- Pt₆TiHg (P4/mmm, tetragonal): LAK theoretical bandgap energy 0.0 eV
- ordered Mg₀.₂₅Cd₀.₇₅O (Cmmm, orthorhombic), Imma-ordered: N12 energy per atom referenced to the Cmmm atomic arrangement -0.051 meV atom⁻¹
- Rb2PbBr4 (C2/m): PBEsol+D3 theoretical smallest valence-to-conduction band gap at the same k-point 2.851 eV
- Al₆OsReU₄ (P3̄m1, trigonal): PET-OMat-S (machine-learned potential) average volume per atom 18 Å^3/atom